Formula	Space group	System	Method	Result	expt.
orthorhombic Ca2CuO3 (dicalcium cuprate)	Immm	-	HSE06 hybrid DFT	theoretical direct band gap 3.69 eV; ρ 4.25 g/cm³; decomposition energy ΔEd (compound minus competing phases) 3 meV/atom	density 4.21 g/cm³ (single crystal, X-ray density)
hexagonal Ga2AlSe2S2	P63/mmc	-	HSE06 hybrid DFT	theoretical band-gap energy 2.32 eV	-
orthorhombic Mg3ZnN2F2	Imm2	-	r2SCAN+rVV10	ρ 3.94 g/cm³; decomposition energy ΔEd (compound minus competing phases) 65 meV/atom; E_coh per atom 4.14 eV/atom	-
triclinic WSi7Se8S7F (100)	P1	-	r2SCAN+rVV10	surface energy σ 0.11 J/m2	-
orthorhombic Na2Li2Ru7Ga2Al6	Cmcm	-	r2SCAN+rVV10	magnetic moment 0.00 μB/atom	-
orthorhombic Pb3Hf2O10 (110)	Pbcn	-	r2SCAN meta-GGA	surface energy σ 1.20 J/m2	-
monoclinic Na2TeO3 (sodium tellurite)	P21/c	-	HSE06 hybrid DFT	theoretical direct band gap 4.37 eV; theoretical fundamental gap including spin–orbit effects 4.30 eV	-
BaLa2O4	Pnma	-	HSE06 hybrid DFT	magnetic moment 0.00 μB/atom	-
orthorhombic TlPO4 (thallium(III) phosphate)	Pnma	-	r2SCAN+rVV10	ρ 6.29 g/cm³; decomposition energy ΔEd (compound minus competing phases) -28 meV/atom; E_coh per atom 4.66 eV/atom	-
triclinic Fe9Si12B3O40NH8	P1	-	r2SCAN+U+rVV10	volume per atom 13.9 A^3/atom	-
tetragonal Be2GeSiN4	I-4	-	r2SCAN meta-GGA	theoretical direct band gap 4.17 eV	-
SrZr4Tc3Bi	P4/nmm	-	r2SCAN meta-GGA	volume per atom 22.6 A^3/atom	-
orthorhombic NaAlSe2 (011)	Pna21	-	r2SCAN meta-GGA	surface energy σ 0.48 J/m2	-
DyICl2	C2/m	-	optB86b-vdW	volume per atom 34.0 A^3/atom	-
cubic MgCr3N4	Pm-3m	-	r2SCAN meta-GGA	volume per atom 8.9 A^3/atom	-
orthorhombic Y3Ir	Pnma	-	r2SCAN meta-GGA	volume per atom 27.2 A^3/atom	-
Sc4AlN3	Cmcm	(190) surface	r2SCAN meta-GGA	surface energy σ 1.31 J/m2	-
KTl3In4Te8	P422	-	r2SCAN+rVV10	ρ 6.71 g/cm³; decomposition energy ΔEd (compound minus competing phases) -2 meV/atom; E_coh per atom 2.99 eV/atom	-
triclinic InAlSi2Se4S2	P1	-	r2SCAN+rVV10	formation enthalpy -0.70 eV/atom	-
orthorhombic CsPt3In5Ga (001)	Pmmn	-	r2SCAN+rVV10	surface energy σ 0.11 J/m2	-
orthorhombic Ti3MoC4 (201)	Cmmm	-	RPBE	RPBE ΔE_ads(*H) 0.05 eV	-
triclinic MoRe3Te2Se4S2	P1	-	r2SCAN meta-GGA	formation enthalpy -0.42 eV/atom	-
tetragonal SrTaO3 (110)	I4/mcm	-	r2SCAN meta-GGA	surface energy σ 1.34 J/m2	-
CsCl-type PdCu (100)	-	-	r2SCAN meta-GGA	surface energy σ 1.90 J/m2	-